Computed values

LAK run on Mg₄TeS₃ in Cm finished: mixing enthalpy with respect to P63mc MgTe and P63mc MgS = 61.70 meV atom⁻¹